{"formula": "Tm", "case": "(001) surface slab, thickness ~8 Å, La replacing the outermost Tm atoms", "xc": "PBEsol+SOC", "work function Φ [eV]": 2.96}
{"formula": "ZrNiGe", "sg": "P63mc", "case": "(10-10) surface, 10.6 Å film", "xc": "hybrid DFT (HSE06)", "work function Φ [eV]": 4.75}
{"formula": "MgIn6Sn2", "sg": "P-3m1", "case": "(0001) surface, 9.9 Å film", "xc": "mTASK", "work function Φ [eV]": 3.41}
{"formula": "Zr₂HfC₃", "sg": "P3̄m1, #164", "case": "(101̄0)-oriented surface, 8.5 Å thin film", "xc": "hybrid DFT (HSE06)", "work function Φ [eV]": 3.59}